Computed values

Crystal  Case  Theory  Remark  Result
tetragonal (P42/nmc) Hf0.5Zr0.5O2 with Ti on 6.25% of the cation sites  clamped to the polar phase's (001) plane at 0% biaxial strain, in its own lowest orientation, one quasi-random Hf15Zr15Ti2O64 cell  DFT (PBEsol)  not checked against measurements  calculated bandgap (counting any defect levels) 3.45 eV
anatase TiO2 with 3 Te for Ti in 8 formula units  one quasi-random cell, stress-free, space group P1  DD-PBE0 on r2SCAN+rVV10 geometries  not checked against measurements; the anatase cell is partly reconstructed  calculated bandgap 3.93 eV
oxygen-deficient Sc-doped rutile TiO2 (2 Ti-site Sc and 1 O vacancy in 16 f.u.)  lowest arrangement found, stress-free, space group P1  HSE06 on r2SCAN+rVV10 geometries  not checked against measurements; the rutile cell can't hold a distortion that may lower it  calculated bandgap 3.65 eV
wurtzite AlN with Zn on 8.33% of the cation sites and Ti on 8.33% of the cation sites  (0001) film at -1% biaxial strain, one quasi-random Al40Zn4Ti4N48 cell  r2SCAN+rVV10  the same calculation in HSE06 missed its lab check  calculated bandgap (counting any defect levels) 2.05 eV